Computed values

| compound | symmetry | theory | remark | top zone-centre optical mode [1/cm] |
|---|---|---|---|---|
| intermetallic Hf2MnRh | P4/mmm, tetragonal | PET-OMat-S (machine-learned potential) | without LO-TO splitting | 233 |